Simulation summary

formula; case; theory; remark; result
a-GaZnO (Ga:Zn = 5:1); "Ga atom (bonded to 4 O; 3.85 Å from the defect) at an O vacancy with one H 2.0 Å away (charge -1; as H on metal; the missing O was bonded to 3 Ga; the metals nearest to the vacant site are Ga at 1.2 Å, Ga at 1.5 Å, Ga at 2.9 Å, Ga at 3.3 Å and Ga at 3.5 Å)"; LAK on r²SCAN geometries; "such values missed their lab check; a learned potential made the glass; metals trap two of the electrons; includes a lasting rearrangement of the glass"; ⁷¹Ga quadrupole coupling constant (C_Q) -12.6 MHz
a-InGaO (In:Ga = 1:2); "Ga atom (bonded to 5 O; 3.77 Å from the defect) at an O vacancy with one H 3.6 Å away (charge -1; as H on metal; the missing O was bonded to 1 In and 2 Ga; the metals nearest to the vacant site are In at 1.5 Å, Ga at 1.7 Å, In at 2.5 Å, Ga at 3.0 Å and Ga at 3.3 Å)"; HSE06 on r²SCAN geometries; "such values missed their lab check; a learned potential made the glass; metals trap two of the electrons, and in HSE06 such forms are almost never as stable as charge +1"; ⁷¹Ga quadrupole coupling constant (C_Q) -24.1 MHz
amorphous Ga2O3; Ga atom (bonded to 4 O at 1.82 to 1.93 Å), defect-free, quenched sample 6; HSE06 on r²SCAN geometries; "such values missed their lab check; a learned potential made the glass"; ⁷¹Ga quadrupole coupling constant (C_Q) -20.4 MHz
amorphous In-Ga-Zn oxide (In:Ga:Zn = 1:2:1); "Ga atom (bonded to 4 O; 3.17 Å from the defect) at interstitial H (charge -1; as a hydroxyl; nearest metals In at 2.7 Å, In at 2.9 Å, Ga at 3.1 Å, Ga at 3.2 Å and In at 3.2 Å)"; r²SCAN; "such values missed their lab check; a learned potential made the glass; metals trap two of the electrons, and in HSE06 such forms are almost never as stable as charge +1; includes a lasting rearrangement of the glass"; "⁷¹Ga quadrupole coupling constant (C_Q) 9.4 MHz; asymmetry parameter η of the electric field gradient tensor 0.60"
a-InGaO (In:Ga = 1:5); Ga atom (bonded to 5 O at 1.86 to 2.03 Å), sample 4, generated by quenching, no defect introduced; HSE06 on r²SCAN geometries; "such values missed their lab check; a learned potential made the glass"; ⁷¹Ga quadrupole coupling constant (C_Q) -13.0 MHz
amorphous Ga-Zn oxide (Ga:Zn = 1:1); "Ga atom (with a share of the trapped electrons; neighbours O at 1.85, 1.97 and 2.00 Å; nearest metal Zn at 2.40 Å; 1.68 Å from the defect) at an O vacancy (charge 0; the missing O was bonded to 2 Ga and 1 Zn; nearest metals Zn at 1.4 Å, Ga at 1.7 Å, Ga at 3.0 Å, Ga at 3.1 Å and Ga at 3.4 Å)"; r²SCAN; "such values missed their lab check; a learned potential made the glass"; "⁷¹Ga quadrupole coupling constant (C_Q) -29.7 MHz; asymmetry parameter η of the electric field gradient tensor 0.46"
In-Ga-Zn oxide (amorphous, 1:3:6 metal atomic ratio); "Ga atom (bonded to 4 O; 3.09 Å from the defect) at interstitial H (charge +1; as a hydroxyl; nearest metals Zn at 2.3 Å, Ga at 2.5 Å, Ga at 2.6 Å, Zn at 2.7 Å and Ga at 3.1 Å)"; LAK on r²SCAN geometries; "such values missed their lab check; a learned potential made the glass"; ⁷¹Ga quadrupole coupling constant (C_Q) 15.9 MHz
a-GaZnO (Ga:Zn = 2:1); "Ga atom (bonded to 4 O; 4.00 Å from the defect) at interstitial H (charge +1; as a hydroxyl; nearest metals Ga at 2.5 Å, Zn at 2.6 Å, Ga at 3.2 Å, Zn at 3.3 Å and Ga at 3.3 Å)"; r²SCAN; "such values missed their lab check; a learned potential made the glass; includes a lasting rearrangement of the glass; the sign means little, as η is near 1"; "⁷¹Ga quadrupole coupling constant (C_Q) -6.2 MHz; asymmetry parameter η of the electric field gradient tensor 0.99"
In-Ga-Zn oxide (amorphous, 1:4:1 metal atomic ratio); Ga atom (bonded to 5 O at 1.85 to 2.06 Å), sample 8, generated by quenching, no defect introduced; HSE06 on r²SCAN geometries; "such values missed their lab check; a learned potential made the glass"; ⁷¹Ga quadrupole coupling constant (C_Q) -21.2 MHz
a-InGaO (In:Ga = 1:1); "Ga atom (with a share of the trapped electrons; neighbours O at 1.90, 1.92 and 1.94 Å; nearest metal In at 2.65 Å; 1.74 Å from the defect) at an O vacancy with one H 3.2 Å away (charge -1; as H on metal; the missing O was bonded to 1 In and 2 Ga; the metals nearest to the vacant site are In at 1.7 Å, Ga at 1.7 Å, Ga at 2.2 Å, Ga at 2.6 Å and Ga at 3.5 Å)"; LAK on r²SCAN geometries; "such values missed their lab check; a learned potential made the glass; metals trap two of the electrons, and in HSE06 such forms are almost never as stable as charge +1; includes a lasting rearrangement of the glass"; "⁷¹Ga quadrupole coupling constant (C_Q) -26.5 MHz; asymmetry parameter η of the electric field gradient tensor 0.51"
amorphous In-Ga-Zn oxide (In:Ga:Zn = 2:3:1); Ga atom (bonded to 5 O at 1.83 to 1.99 Å), defect-free, quenched sample 5; r²SCAN; "such values missed their lab check; a learned potential made the glass"; "⁷¹Ga quadrupole coupling constant (C_Q) 23.4 MHz; asymmetry parameter η of the electric field gradient tensor 0.32"
low-density non-crystalline InGaZnO4 (mass density 5.24 g/cm³); "Ga atom (bonded to 4 O; 3.42 Å from the defect) at an O vacancy with one H 2.5 Å away (charge -1; as H on metal; the missing O was bonded to 1 In and 2 Zn; the metals nearest to the vacant site are Zn at 1.2 Å, In at 1.9 Å, Zn at 2.8 Å, Ga at 3.1 Å and Ga at 3.4 Å)"; HSE06 on r²SCAN geometries; "such values missed their lab check; a learned potential made the glass; metals trap two of the electrons, and in HSE06 such forms are almost never as stable as charge +1"; ⁷¹Ga quadrupole coupling constant (C_Q) -13.2 MHz